[RPBE//r2SCAN+rVV10] hydroxylated α-cristobalite SiO₂(101) with 4.9 single silanols per nm², reaction O-Y(MeCp)2* + O3 → O-Y(MeCp)(MeCpO3)* (oxidant's insertion; following O-H* + Y(MeCp)3 → O-Y(MeCp)2* + MeCpH; the grafted Y is bonded to one O and one OH of the surface), 1.63 nm² cell (remark: not checked against measurements; an electron probably moves on adsorption; its electronic state is in doubt; the surface has already gained unpaired spins): adsorption energy prior to reaction, negative for binding = -0.45 eV